At the DFT-r2SCAN level, CuCNSe (space group Cmc2_1) shows a V/N of 20 Å3/atom.
At the DFT-r2SCAN level, InNiO3 (space group R3c) shows a V/N of 11 Å3/atom.
At the DFT-PBEsol level, Ag7AuSn (space group Imm2) shows a V/N of 17 Å3/atom.
At the DFT-r2SCAN level, TaTiMoAl8Ni (space group P3m1) shows a V/N of 15 Å3/atom.